First-principles data

| Crystal | Space group | Functional | Remark | E_form [eV per atom] |
|---|---|---|---|---|
| TiSi3C4 | R3m | r2SCAN+rVV10 | doubtful: it includes the strain energy of another functional's geometry | -0.28 |